Computed values

gaseous TaCpCl3, name: trichloro(cyclopentadienyl)tantalum / ωB97M-V//ωB97X-D3(BJ) (remark: not checked against measurements) / adiabatic ionisation energy 6.43 eV